First-principles data

K4IrH6 [Im-3m] / r2SCAN / field gradient Vzz (K) -6.50 ×10²¹ V/m² / field gradient's asymmetry (K) 0.00 / quadrupole coupling size (K) 9.47 MHz / highest NQR line (K) 4.74 MHz / field gradient Vzz (Ir) 0.00 ×10²¹ V/m² / field gradient Vzz (H) 1.13 ×10²¹ V/m²
SrGa2Sn4 [Cmmm] / r2SCAN (remark: elastically unstable) / elastic constant (C44) -1.2 GPa / elastic constant (C55) 29.7 GPa / elastic constant (C66) -0.3 GPa
Y2MnPt3Ga4 [P-4m2] / r2SCAN / field gradient Vzz (Y) 5.20 ×10²¹ V/m² / field gradient's asymmetry (Y) 0.38 / field gradient Vzz (Mn) 0.67 ×10²¹ V/m² / field gradient's asymmetry (Mn) 0.61 / quadrupole coupling size (Mn) 5.34 MHz / highest NQR line (Mn) 1.51 MHz
MgZrAu2 [Fm-3m] / r2SCAN / theoretical band gap 0.00 eV
C9H5FN2O3 [P21/c] / r²SCAN+rVV10 / mean Bader charge (C) 0.24 e / mean Bader charge (H) 0.11 e / mean Bader charge (O) -0.59 e / mean Bader charge (N) -0.12 e / mean Bader charge (F) -0.69 e
IrCu2Zn2 [C2/c] / r2SCAN / plasma frequency 4.81 eV / rms Fermi velocity 5.68 ×10⁵ m/s / resistivity times mean free path 12.9 ×10⁻¹⁶ Ω m² / lowest plasma frequency 4.23 eV / highest plasma frequency 5.36 eV / resistivity times mean free path along best axis 11.2 ×10⁻¹⁶ Ω m²
KNa2P3O9 [P-1] / r2SCAN / elastic constant (C44) 12.7 GPa / elastic constant (C55) 16.8 GPa / elastic constant (C66) 22.6 GPa / elastic constant (C14) 2.7 GPa / elastic constant (C15) 4.9 GPa / elastic constant (C16) -3.1 GPa
KIrCl4 [C2/c] / r²SCAN+rVV10 / formation energy -1.23 eV per atom
In2Ta3Se6 [R32] / r2SCAN / bulk modulus 28 GPa
K3Ca(AsO4)2 [C2/m] / r2SCAN / energy above hull 40 meV/atom / cohesive energy 4.32 eV/atom / density 3.25 g/cm³
full-Heusler Ba2AuSb / r²SCAN+rVV10 / gap slope with pressure -18.3 meV/GPa / theoretical gap slope with log volume 0.67 eV / theoretical least direct gap slope with log volume 0.65 eV / hydrostatic bulk modulus 36.9 GPa
ZnGa4As4S [R3m] / r²SCAN shifted to the HSE06 gap / refractive index at long wavelengths 3.07 / electronic permittivity 9.43 / refractive index at 589 nm 3.48 / birefringence at long wavelengths 0.048 / birefringence at 589 nm 0.007 / onset of direct absorption at 1 per μm 1.55 eV